Calculated properties

Crystal & Symmetry & System & Method & Remark & Result \\
\hline
tetragonal intermetallic Lu2IrCo & P4/mmm, no. 123 & in the unit cell of Sc2IrCo & revTPSS & - & magnetic moment 0.1 μB per atom \\
tetragonal intermetallic CrCo7 & P4/mmm, no. 123 & (001) biaxial strain, ε = -1.5% & DFT-r2SCAN & doubtful & volume 11 Å³ per atom \\
tetragonal intermetallic Pt5Li & P4/mmm, no. 123 & - & PET-OMat-S (machine-learned potential) & - & lowest optical phonon at the zone centre (negative if imaginary) 41.47 cm⁻¹ \\
CsCdH3 & Pm-3m & - & DFT-PBEsol & - & volume 15 Å³ per atom \\
orthorhombic CuAu3Ag2In4Sn2 & Fmm2, no. 42 & - & DFT-r2SCAN & - & lattice constant a 9.072 Å; lattice constant b 9.297 Å; lattice constant c 12.73 Å; density 9.692 g/cm³; mean distance to the nearest neighbour 2.726 Å \\
Cr5AlSi4 & P4/mmm & - & PET-OMat-S (machine-learned potential) & - & formation energy -0.1 eV per atom \\
NaCrHfTe4 & Cm & spins alternating (110) planes & HISS & - & largest spin moment on one atom 3.493 μB \\
cubic tin (Sn) & Pm-3m, no. 221 & - & DFT-r2SCAN & doubtful & mean Fermi velocity 13.52 10⁵ m/s; elastic constant C11 129.8 GPa; elastic constant C12 14.28 GPa \\